First-principles data

1. Fe-Co-Pt-Ni compound Fe3CoPtNi (space group Amm2, #38), (010) slab, film thickness 5.6 Å: DFT (r2SCAN) (remark: doubtful: it includes the strain energy of another functional's geometry) surface energy 2.40 J/m2
2. Co2PtNi2 (space group R3m), (11-20) surface, 3.9 Å film: DFT (r2SCAN) (remark: doubtful: it includes the strain energy of another functional's geometry) surface energy 2.19 J/m2
3. B20 PtAl (space group P213), (110) surface, 10.3 Å film: MEAM (force field) surface energy 1.89 J/m2
4. L11 NiCu (space group R-3m), (11-20) surface, 5.0 Å film: DFT-PBE surface energy 2.01 J/m2
5. orthorhombic cesium lead bromide (010) surface (space group Pnma, #62), film thickness 6.8 Å: DFT-PBEsol surface energy 0.19 J/m2
6. Pt-Pd compound Pt3Pd2 (space group R-3m, #166), (10-11) slab, film thickness 7.1 Å: MACE-MPA-0 (machine-learned potential) surface energy 1.81 J/m2
7. hcp iridium (10-10) surface, film thickness 7.1 Å: WC (remark: doubtful: it includes the strain energy of another functional's geometry) surface energy 2.58 J/m2
8. hcp aluminum (10-10) surface, film thickness 7.4 Å: EAM (force field) surface energy 0.91 J/m2; vs lab value: Al (Fm-3m): mean surface energy 0.98 J/m² (crystal-vapor)